## gas-phase ion-pair dissociation e⁻ + CuF(OH) → Cu(OH)⁺ + F⁻ + e⁻
CCSD(T)//ωB97X-D3(BJ) results
remark: not checked against measurements
thermochemical reaction threshold ΔE(0 K): 9.85 eV